First-principles data

Formula; Space group; Method; Result
FeCrO2F2; Pmm2; r²SCAN+U+rVV10; "CB effective mass mn* within the layers 2.7 m0; density of states effective mass for electrons 11 m0; effective density of states at the conduction band edge at 300 K 9.3e+20 cm^-3; E(next same-spin CB) − E(lowest CB) 0.23 eV; hole mass 3.5 m0; in-plane hole effective mass m*h,∥ 2.3 m0"
TlAgPuCl6; P-31c; r²SCAN+rVV10; separation of the two highest valence bands in the VBM spin channel 0.04 eV